Calculated properties

We ran rVV10 on ordered SbScSe1.5S0.5Te (Cm) and found that its energy of formation is -0.92 eV per atom.
When YAlOSe2 (P4/nmm) is calculated with r2SCAN meta-GGA, the energy of formation is -2.13 eV per atom.